DFT results

Task: estimate the r2SCAN with spin–orbit coupling result for BaU2O7 [I41/amd].
Answer: spin splitting ΔEVB 0.00 meV, linear-in-k valence-band spin-splitting parameter 0.00 eV Å, conduction band spin-splitting energy 0.00 meV and coefficient α of the linear-in-k spin splitting in the conduction band 0.00 eV Å

Task: estimate the r2SCAN with spin–orbit coupling result for potassium calcium carbonate fluoride (KCa(CO₃)F) [#187].
Answer: spin splitting ΔEVB 0.00 meV and conduction band spin-splitting energy 0.00 meV

Q: What does r2SCAN with spin–orbit coupling give for Li₇O₈RbSi₂ [#12]?
A: The spin splitting ΔEVB is 0.00 meV, the linear-in-k valence-band spin-splitting parameter is 0.00 eV Å, the conduction band spin-splitting energy is 0.00 meV and the coefficient α of the linear-in-k spin splitting in the conduction band is 0.00 eV Å.

Task: estimate the r2SCAN with spin–orbit coupling result for C₅H₃NI₂ [#42].
Answer: spin splitting ΔEVB 0.00 meV, linear-in-k valence-band spin-splitting parameter 0.06 eV Å, conduction band spin-splitting energy 3 meV and coefficient α of the linear-in-k spin splitting in the conduction band 0.18 eV Å

Task: estimate the r2SCAN with spin–orbit coupling result for SrZn2N2 [C2/m].
Answer: spin splitting ΔEVB 0.00 meV, linear-in-k valence-band spin-splitting parameter 0.00 eV Å, conduction band spin-splitting energy 0.00 meV and coefficient α of the linear-in-k spin splitting in the conduction band 0.00 eV Å

Task: estimate the r2SCAN with spin–orbit coupling result for K2TlAuCl6 [P-1].
Answer: spin splitting ΔEVB 0.00 meV, linear-in-k valence-band spin-splitting parameter 0.00 eV Å, conduction band spin-splitting energy 0.00 meV and coefficient α of the linear-in-k spin splitting in the conduction band 0.00 eV Å

Task: estimate the r2SCAN with spin–orbit coupling result for RbCeAgSe3 [Cmcm].
Answer: spin splitting ΔEVB 0.00 meV, linear-in-k valence-band spin-splitting parameter 0.00 eV Å, conduction band spin-splitting energy 0.00 meV and coefficient α of the linear-in-k spin splitting in the conduction band 0.00 eV Å

Task: estimate the r2SCAN with spin–orbit coupling result for BiCsO₈Se₂ [#148].
Answer: spin splitting ΔEVB 0.00 meV, linear-in-k valence-band spin-splitting parameter 0.00 eV Å, conduction band spin-splitting energy 0.00 meV and coefficient α of the linear-in-k spin splitting in the conduction band 0.00 eV Å